TiNiC (space group P-62m) by r2SCAN (remark: doubtful: the average over energy may be far from the value at the Fermi level itself, and can even change the other way) -> mean density of states in a window of roughly ±0.2 eV centred on EF 0.356 states/eV per atom
Al2PTaO8 (space group Cmmm) by PBEsol -> E_f -2.64 eV atom⁻¹
α′-Ag3In, -0.5% uniaxial strain along [111] by BEEF-vdW (remark: doubtful: the k-mesh, or the interpolation on it, may be too coarse) -> softest optical mode frequency at q = 0 (negative if unstable) 82.96 cm⁻¹
ordered FrZn0.5Cd0.5I3 (space group P-3m1) by HLE16 -> calculated minimum vertical band gap 2.895 eV